First-principles data

Compound & Space group & System & Theory & Remark & Result \\
\hline
bare TiN(100) & - & reaction Mo(NtBu)2(NMe2)2 → Mo(NtBu)2(NMe2)* + NMe2* (Mo(NtBu)2(NMe2)2 = bis(tert-butylimido)bis(dimethylamido)molybdenum) at a full inhibitor layer of acetic acid (bound by AcOH → C2H3O2* + ½ H2; 5.6 per nm²), 1.78 nm² cell & r²SCAN+rVV10 & not checked against measurements; a higher saddle may lie on the way; a surface atom is drawn up, over an unknown barrier; from a constrained structure, not a true saddle; its electronic state is in doubt; the inhibitors move aside, over an unknown barrier & barrier height measured from the adsorbed state 3.55 eV \\
a-InGaZnO (In:Ga:Zn = 4:1:1) & - & O atom (bonded to 4 In; 3.90 Å from the defect) at interstitial H (charge +1; as a hydroxyl; nearest metals In at 2.7 Å, In at 2.8 Å, In at 2.9 Å, In at 3.0 Å and In at 3.1 Å) & r²SCAN & not checked against measurements; a learned potential made the glass; includes a lasting rearrangement of the glass; without the cell's charged background, about 0.2 eV higher per unit of positive charge; with the core hole its sign may differ & O 1s binding energy shift without final-state effects, relative to the O average in the defect-free film 0.20 eV; initial-state ΔBE(O 1s) vs. the same atom without the defect 0.38 eV \\
MeOH adsorbed on bare α-quartz SiO2(0001), closed by siloxane bridges & - & molecularly adsorbed at 0.70 per nm² & RPBE-D3//r²SCAN+rVV10 & not checked against measurements & ΔE$_{ads}$ (negative means binding) -0.28 eV \\
As-doped 2H-MoTe$_2$ (P63/mmc) with 2.08% of Te sites substituted (5.4×10²⁰ cm⁻³) & - & layered bulk, periodic dopants (q = 0), undoped r2SCAN+rVV10 cell, w/o SOC & TASK on r²SCAN+rVV10 geometries & the same calculation in HSE06 missed its lab check; the sampled k-points may miss some valleys & shift of the absorption edge to higher energy -0.048 eV \\
Zn$_2$SiO$_4$ in the amorphous state & - & reaction Zn-O + H2O → Zn-OH + H-O of one molecule with one Zn-O bond, at one 2.09 Å bond picked for a low product, with the attacked Zn bonded to 4 O, and the leaving O to 1 Si and 2 Zn at angles of 97° and 137° to the bond, in the product & r²SCAN+rVV10 & a learned potential made the glass; other bonds change too & internuclear distance r between the attacked zinc and the leaving oxygen 3.00 angstrom; distance between the attacked Zn and the O of the molecule 1.91 angstrom; O–H distance (O from the molecule, H the transferred atom) 4.46 angstrom; O(leaving)–H(transferred) distance 1.02 angstrom \\
β-Si3N4(0001) with 6.0 NH2 and 6.0 NH per nm² & - & reaction N-SiH(NMe2)2* + NH2 → N-Si(NMe2)2* + NH3 (hydrogen abstraction by a radical; following N-H* + SiH(NMe2)3 → N-SiH(NMe2)2* + HNMe2; the grafted Si is bonded to one NH of the surface), 1.50 nm² cell & RPBE//r²SCAN+rVV10 & not checked against measurements; no saddle was found & overall activation energy (maximum energy increase from any state to any later state, including desorption) 0.00 eV \\
bare W(110) & - & reaction Hf(NEtMe)4 → C12H31HfN4* + H* (by C-H scission; Hf(NEtMe)4 = tetrakis(ethylmethylamido)hafnium) at a full inhibitor layer of pyridine (bound by pyridine → C5H4N* + ½ H2; 4.7 per nm²), less one molecule per cell,, 1.48 nm² cell, gas at 10 Pa & transition-state theory on optB88-vdW//r²SCAN+rVV10 & not checked against measurements; the inhibitors move aside, over an unknown barrier; with estimated vibrations & activation energy for reaction out of the adsorbed state from the Arrhenius equation at 250 °C 1.46 eV; log10 of the rate constant from the adsorbed state in s⁻¹ at 250 °C -4.7; base-10 logarithm of the reverse rate coefficient in s⁻¹ at 250 °C 3.7; log10 γ (γ = reaction probability per collision) at 250 °C -15.1 \\
gas-phase reaction InH2(SMe) → InH2 + SMe & - & - & PBE0-D3(BJ) & not checked against measurements & DH_298 (bond dissociation enthalpy) 297.5 kJ mol⁻¹; entropy of reaction at 298 K and 1 bar 146 J/(mol K) \\
wurtzite ZnO with Sr on 33.3% of the cation sites & - & stress-free, one quasi-random Zn32Sr16O48 cell & r²SCAN+rVV10 & not checked against measurements; linear only in small fields & basal-plane static dielectric constant at fixed strain 10.72; c-axis static dielectric constant, strain-clamped 15.00 \\
SnLa & Cmcm & crystal structure from r2SCAN, cell edges c, a, b in order of increasing length & HSE06 & - & average Fermi velocity 4.96 ×10⁵ m/s \\
oxygen vacancy in amorphous In–Zn–O (In:Zn = 2:1) & - & 168-atom cell, configuration 5, Fermi energy at the conduction band edge, ½O$_2$ reference & HSE06 (relaxed in HSE06) & a learned potential made the glass; not checked against measurements & ΔE$_f$ of the most stable configuration among the sites, q = 0 2.28 eV \\
the gas-phase dissociative ionization e⁻ + AlH(OiPr) → Al(OiPr)⁺ + H + 2 e⁻ & - & - & CCSD(T)//ωB97X-D3(BJ) & not checked against measurements & E$_{th}$ (thermochemical, 0 K) 10.01 eV \\
low-density amorphous InGaZnO$_4$ (4.75 g/cm³) & - & O atom (bonded to 2 Ga and 1 Zn at 1.82 to 2.01 Å) (the lower in coupling of 2 such), defect-free, melt-quenched sample 2 & LAK on r²SCAN geometries & such values missed their lab check; a learned potential made the glass & electric quadrupole coupling constant C_Q of the O-17 nucleus 3.99 MHz \\
elementary step SiO* → O* + Si* on C54-TiSi$_2$(111) with Si termination & - & - & harmonic transition-state theory on rev-vdW-DF2 & this method missed its lab check on barriers; the surface itself rearranges & log10 of the reverse rate constant in s⁻¹ at 300 °C, per site at unit coverages 9.5 \\
isolated neutral Be–Zr diatomic system & - & positive sign corresponds to δ+ on Zr, lowest electronic state obtained & scalar-relativistic r²SCAN & - & dipole moment function μ(R) at R = 0.1 Å 0.67 D; dipole moment function μ(R) at R = 0.125 Å -0.60 D; dipole moment function μ(R) at R = 0.15 Å -0.71 D; dipole moment function μ(R) at R = 0.2 Å -2.09 D; dipole moment function μ(R) at R = 0.25 Å 0.39 D; dipole moment function μ(R) at R = 0.3 Å 0.34 D \\
bare (110)-oriented molybdenum surface & - & ordered monolayer of the carboxylic acid C11H5F17O2 (R-COOH → RCOO* + ½ H2, R = 1H,1H,2H,2H-perfluorodecyl), molecular coverage 2.38 nm⁻², 1 per periodic cell & optB88-vdW on rev-vdW-DF2 geometries & not checked against measurements; noisy by about 0.05 eV & WF of the uncoated surface 4.85 eV \\
gas-phase DEA reaction SO$_2$Cl + e⁻ → SOCl⁻ + O & - & - & ωB97M-V//ωB97X-D3(BJ) & not checked against measurements; a ground state's spin is unsure & E$_{th}$ (thermochemical, 0 K) 1.76 eV \\
β-gallium sesquioxide & C2/m & F$_{O}$-V$_{Ga}$, charge 0, spin 1, on the Ga site with 4 O at a mean 1.84 Å and the O site with 3 Ga at a mean 1.91 Å, about C1 symmetry, nucleus: Ga with 6 O at 1.89 to 2.03 Å, part of the defect, 3.69 Å from the atom with the most spin & PBEsol on HSE06 geometries & the isotropic part lacks core polarization & A$_{iso}$(⁶⁹Ga) -34.7 MHz; anisotropic part (A∥ − a$_{iso}$)/2 of the ⁶⁹Ga hyperfine interaction -0.34 MHz \\
hafnium lead carbide MAX phase & - & cell and coordinates from the r²SCAN meta-GGA & PBEsol + Boltzmann transport with a constant mean free path & not checked against measurements & transverse orbital magnetoresistance Δρ/ρ at Bλ = 100 T nm (averaged over three axes) 1.5 %; transverse orbital magnetoresistance Δρ/ρ at Bλ = 1000 T nm (averaged over three axes) 38 %; longitudinal orbital MR ratio [ρ(B) − ρ(0)]/ρ(0) at Bℓ = 100 T nm, three-axis mean 0.82 %; longitudinal orbital MR ratio [ρ(B) − ρ(0)]/ρ(0) at Bℓ = 1000 T nm, three-axis mean 12 % \\
near-interfacial oxygen vacancy in the GeO$_2$/Ge(001) system & - & z = 4.9 Å into a-GeO$_2$ (z = 0 at interface 2), bonding neighbors: 2 Ge & TASK & one site in one model; shallow levels aren't counted & q(E$_F$ = E$_{VBM}$), Ge 0.00 e; stable charge state at the Ge CBM -2 e \\
Pd$_2$YSi$_2$ & I4/mmm & - & PBEsol & not checked against measurements & areal ballistic conductance for transport normal to the (001) plane 0.841 ×10¹⁵ S/m²; areal ballistic conductance for transport normal to the (100) plane 0.580 ×10¹⁵ S/m²; areal ballistic conductance for transport normal to the (110) plane 0.561 ×10¹⁵ S/m²; areal ballistic conductance for transport normal to the (101) plane 0.643 ×10¹⁵ S/m²; areal ballistic conductance for transport normal to the (111) plane 0.590 ×10¹⁵ S/m²; ballistic conductance per area, mean over all planes 0.685 ×10¹⁵ S/m² \\
the reaction MoF6(g) + 7/2 SiH3N(CH3)2(g) → MoSi2(s) + 3/2 SiF4(g) + 7/2 HN(CH3)2(g) + 7/2 H2(g) & - & - & RPBE//rev-vdW-DF2 & this method missed its lab check, putting depositions too far uphill & ΔE$_{el}$ for the reaction -6.99 eV; ΔG$_{rxn}$ (200 °C, each gas at 1 bar) -8.90 eV; ΔG$_{rxn}$ (300 °C, each gas at 1 bar) -9.31 eV; ΔG$_{rxn}$ (400 °C, each gas at 1 bar) -9.73 eV \\
aqueous complex formation ([Co(H$_2$O)$_6$]^2+ + C$_2$H$_8$N$_2$ = [Co(C$_2$H$_8$N$_2$)(H$_2$O)$_4$]^2+ + 2 H$_2$O) & - & ligand, in any protonation state: ethylenediamine & ωB97M-V/SMD//B3LYP-D4 with no outer waters & this method missed its lab check; the method's mean absolute error on like measurements is 8.1 log units & log10 of the stability constant at 25 °C 11.9; standard reaction Gibbs energy at 25 °C -67.8 kJ mol⁻¹ \\
AlAu & P2$_1$/m & Au$_{i}$ defect, Au–Al dumbbell centred on a lattice site of Al, most stable configuration located, β = 92° cell & r²SCAN + dilute-defect thermodynamics & not checked against measurements & effective defect formation energy E$_f$,eff from the local Arrhenius slope of concentration at 300 °C, stoichiometric compound 1.93 eV; apparent activation energy of defect formation at 300 °C for a 0.2 at.% Al excess 2.36 eV; apparent activation energy of defect formation at 300 °C for a 0.2 at.% Au excess 1.38 eV \\
SiO2 on Si0.5Ge0.5(001) strained to Si & - & Si dangling bond (backed by two Si and one Ge, a model of the Pb1 centre) near the interface, 1.0 Å into the Si0.5Ge0.5 from interface 1, total charge +1, reaction: Si-H + H in a bond of the channel → bare Si + H2 & HISS + transition-state theory with a kT/h prefactor & one path at one site in one model; the same calculation in HSE06 missed its lab check & base-10 logarithm of the reverse rate constant (s⁻¹) including zero-point energy at 125 °C 3.9; base-10 logarithm of the reverse rate constant (s⁻¹) including zero-point energy at 400 °C 7.8 \\
Ir_n (n = 6) on bare rutile-phase TiO$_2$(110) & - & before reaction with the surface & rev-vdW-DF2 & the same calculation in r2SCAN+rVV10 missed its lab check; depends on the slab's thickness & energy of the heaped or upright form less the flat-lying form -0.55 eV \\
amorphous Ga-Zn oxide (Ga:Zn = 1:2) & - & Zn atom (neighbours O at 1.91, 1.95 and 2.00 Å; nearest metal Zn at 2.77 Å; 1.84 Å from the defect) at an O vacancy (charge +1; the missing O was bonded to 4 Zn; nearest metals Zn at 1.8 Å, Zn at 2.0 Å, Zn at 2.1 Å, Ga at 2.9 Å and Zn at 3.0 Å) & LAK on r²SCAN geometries & a learned potential made the glass; this form is never the stable one in HSE06 & atomic s spin population ρ$_s$ in the PAW sphere 0.030 electrons; spin-up minus spin-down p occupancy of the atom's PAW sphere 0.042 electrons; d component of the site-projected spin magnetisation (PAW sphere) 0.010 electrons \\
bare Si(001)-2×1 surface & - & reaction SiH2Cl2(g) → SiHCl2* + H* (dissociative adsorption; SiHCl2 goes to the Sn atom and H to the Si atom) at the two atoms of one dimer (bare Si and bare Sn), 2.36 nm² surface cell & RPBE//r²SCAN+rVV10 & not checked against measurements & reactant adsorption energy (negative if bound) 0.16 eV; reaction energy for the lowest-energy site found, from separated reactants to product -0.87 eV \\
amorphous In-Ga-Zn oxide (In:Ga:Zn = 1:3:6) & - & O atom (bonded to 2 In and 2 Zn; 3.89 Å from the defect) at an O vacancy (charge 0; the missing O was bonded to 1 Ga and 3 Zn; nearest metals Zn at 1.5 Å, Zn at 1.6 Å, Zn at 1.9 Å, Ga at 2.6 Å and Zn at 3.1 Å) & HSE06 on r²SCAN geometries & such values missed their lab check; a learned potential made the glass; includes a lasting rearrangement of the glass & electric quadrupole coupling constant C_Q of the O-17 nucleus 2.95 MHz \\
gaseous WCl4(OH2) & - & name: aquatetrachlorotungsten & ωB97M-V//ωB97X-D3(BJ) & not checked against measurements & AIE 7.83 eV \\
a-InGaZnO (In:Ga:Zn = 2:1:1) & - & O atom (bonded to 1 In, 1 Ga and 1 Zn; 2.79 Å from the defect) at an O vacancy holding one H (charge -1; as H on metal; the missing O was bonded to 2 In and 1 Ga; nearest metals Ga at 1.5 Å, In at 1.7 Å, In at 2.3 Å, Ga at 3.8 Å and In at 3.9 Å) & r²SCAN & not checked against measurements; a learned potential made the glass; metals trap two of the electrons, and in HSE06 such forms are almost never as stable as charge +1; without the cell's charged background, about 0.2 eV higher per unit of positive charge; with the core hole its sign may differ & O 1s binding energy shift without final-state effects, relative to the O average in the defect-free film -0.14 eV; initial-state ΔBE(O 1s) vs. the same atom without the defect -0.04 eV \\
columbium & Im$\bar{3}$m & C interstitial at the (112) coherent twin boundary, with an in-plane translation away from the ideal structure & PBEsol on r²SCAN geometries & not checked against measurements; may be too low, as whole planes slid; may not be converged with the cell's size & segregation energy for the most stable site in the planar fault, with negative values meaning binding -0.033 eV \\